At the r²SCAN level, Cl diffusion along the Σ5 (210)[001] symmetric tilt grain boundary in fcc Cu (remark: this method missed its lab check; may depend on the cell's width) shows an Em of the Cl interstitial/interstitialcy along [12̄0] of 1.05 eV.